Q: What does TASK give for O interstitial near the amorphous HfO₂/amorphous In₃GaZn₂O₈ interface (1.8 Å into the amorphous In3GaZn2O8 from interface 1, bonded to 1 Hf + 1 O at charge +2, bonded to 1 Hf + 2 Zn at charge -2) (remark: one site in one model; one charge is only metastable; the glass itself may hold the carrier; its depth differs with its charge; the same calculation in HSE06 missed its lab check)?
A: The Fermi level above the amorphous In₃GaZn₂O₈ VBM at which charge states +2 and +1 have equal formation energy is -0.06 eV, the Fermi level above the amorphous In₃GaZn₂O₈ VBM at which charge states +2 and 0 have equal formation energy is -0.20 eV and the Fermi level above the amorphous In₃GaZn₂O₈ VBM at which charge states +1 and 0 have equal formation energy is -0.33 eV.